| formula | space group | system | functional | density of states within about 0.2 eV of the Fermi level [states/eV per atom] | mean Fermi velocity [10⁵ m/s] | energy relative to the unstrained cell [meV/atom] | mean in-plane stress, positive in tension [GPa] |
|---|---|---|---|---|---|---|---|
| Pt3Hg | Pm-3m, No. 221 | -0.8% (111) biaxial strain | PBEsol | 0.975 | 3.881 | 1.313 | -1.760 |